DFT results

| Formula | Case | Theory | Remark | Result |
|---|---|---|---|---|
| reaction Ru(PhEt)(chd)* + O* → Ru(cyclo[C(CHCH3)CHCHCHCHCH])(chd)* + OH* on Ru(0001) | PhEt: ethylbenzene, chd: 1,3-cyclohexadiene | r2SCAN+rVV10//rev-vdW-DF2 | this method puts whole depositions too far uphill | ΔrE for separately adsorbed species -2.13 eV |
| amorphous Ta2O5 surface with an OH density of 4.7 nm⁻² | reaction O-H* + MoOF4 → O-MoOF3* + HF, 1.27 nm² surface unit cell | HSE06-D3(BJ)//r2SCAN+rVV10 | not checked against measurements; one patch of a glass that a learned potential made; the slab has a lower form | ΔE_rxn (separated reactants → adsorbed products) -1.99 eV; reaction energy including product desorption, relative to the separated reactants -1.28 eV; energy required to desorb the gaseous product 0.71 eV |
| scission of surface-bound CCF into surface-bound CF and a carbon adatom on Ir(111) | - | RPBE//rev-vdW-DF2 | not checked against measurements | ΔrE for separately adsorbed species -0.94 eV |
| CH3CNC(a) → CH2CNC(a) + H(a) on the Rh(111) facet | - | rev-vdW-DF2 | not checked against measurements | ΔrE for separately adsorbed species -0.05 eV |